{"formula": "BaErMn2O5", "sg": "P4/nmm, No. 129", "xc": "r2SCAN+U", "bulk modulus divided by modulus of rigidity": 1.80, "longitudinal speed of sound [km/s]": 5.73, "sound velocity v_T (shear mode) [km/s]": 3.24, "v_m [km/s]": 3.60, "Debye temperature [K]": 457, "κ_min [W/mK]": 1.2}
{"formula": "BiCo4O8", "sg": "C2/m, No. 12", "xc": "r2SCAN+U", "bulk modulus divided by modulus of rigidity": 1.84, "longitudinal speed of sound [km/s]": 5.98, "sound velocity v_T (shear mode) [km/s]": 3.36, "v_m [km/s]": 3.74, "Debye temperature [K]": 491, "κ_min [W/mK]": 1.4}
{"formula": "CsRb2Cu3As2", "sg": "R-3m, No. 166", "xc": "r2SCAN+rVV10", "bulk modulus divided by modulus of rigidity": 2.12, "longitudinal speed of sound [km/s]": 2.98, "sound velocity v_T (shear mode) [km/s]": 1.60, "v_m [km/s]": 1.79, "Debye temperature [K]": 178, "κ_min [W/mK]": 0.38}
{"formula": "CsTm(SeO3)Cl2", "sg": "P21/c, No. 14", "xc": "r2SCAN", "bulk modulus divided by modulus of rigidity": 2.00, "longitudinal speed of sound [km/s]": 3.30, "sound velocity v_T (shear mode) [km/s]": 1.81, "v_m [km/s]": 2.01, "Debye temperature [K]": 206, "κ_min [W/mK]": 0.45}
{"formula": "YRu2B2", "sg": "Fddd, No. 70", "xc": "r2SCAN", "remark": "metallic, and in good metals electrons carry most of the heat", "bulk modulus divided by modulus of rigidity": 3.21, "longitudinal speed of sound [km/s]": 6.10, "sound velocity v_T (shear mode) [km/s]": 2.86, "v_m [km/s]": 3.22, "Debye temperature [K]": 395, "κ_min [W/mK]": 1.1}
{"formula": "LuIrSi", "sg": "Pnma, No. 62", "xc": "r2SCAN", "remark": "metallic, and in good metals electrons carry most of the heat", "bulk modulus divided by modulus of rigidity": 1.82, "longitudinal speed of sound [km/s]": 4.76, "sound velocity v_T (shear mode) [km/s]": 2.68, "v_m [km/s]": 2.98, "Debye temperature [K]": 345, "κ_min [W/mK]": 0.85}
{"formula": "ScMg16Al12", "sg": "I-43m, No. 217", "xc": "r2SCAN", "remark": "metallic, and in good metals electrons carry most of the heat", "bulk modulus divided by modulus of rigidity": 2.36, "longitudinal speed of sound [km/s]": 6.31, "sound velocity v_T (shear mode) [km/s]": 3.29, "v_m [km/s]": 3.68, "Debye temperature [K]": 406, "κ_min [W/mK]": 0.99}
{"formula": "4H-SrMnO3", "xc": "r2SCAN+U", "bulk modulus divided by modulus of rigidity": 1.72, "longitudinal speed of sound [km/s]": 6.77, "sound velocity v_T (shear mode) [km/s]": 3.88, "v_m [km/s]": 4.31, "Debye temperature [K]": 565, "κ_min [W/mK]": 1.6}
{"formula": "In2GaF5", "sg": "I4mm, No. 107", "xc": "r2SCAN+rVV10", "bulk modulus divided by modulus of rigidity": 3.91, "longitudinal speed of sound [km/s]": 2.21, "sound velocity v_T (shear mode) [km/s]": 0.96, "v_m [km/s]": 1.09, "Debye temperature [K]": 122, "κ_min [W/mK]": 0.32}
{"formula": "InSb", "xc": "r2SCAN+rVV10", "bulk modulus divided by modulus of rigidity": 2.04, "longitudinal speed of sound [km/s]": 3.65, "sound velocity v_T (shear mode) [km/s]": 1.99, "v_m [km/s]": 2.22, "Debye temperature [K]": 203, "κ_min [W/mK]": 0.40, "experiment": "longitudinal speed of sound 3.59 km/s (293 K), transverse speed of sound 1.91 km/s (293 K), Debye temperature 202 K"}
{"formula": "YPdPtAl", "sg": "P63mc, No. 186", "xc": "r2SCAN", "remark": "metallic, and in good metals electrons carry most of the heat", "bulk modulus divided by modulus of rigidity": 2.80, "longitudinal speed of sound [km/s]": 4.45, "sound velocity v_T (shear mode) [km/s]": 2.19, "v_m [km/s]": 2.46, "Debye temperature [K]": 276, "κ_min [W/mK]": 0.70}
{"formula": "Ba6Au3O", "sg": "Cmc21", "xc": "r2SCAN", "remark": "metallic, and in good metals electrons carry most of the heat", "bulk modulus divided by modulus of rigidity": 2.68, "longitudinal speed of sound [km/s]": 2.38, "sound velocity v_T (shear mode) [km/s]": 1.19, "v_m [km/s]": 1.33, "Debye temperature [K]": 116, "κ_min [W/mK]": 0.23}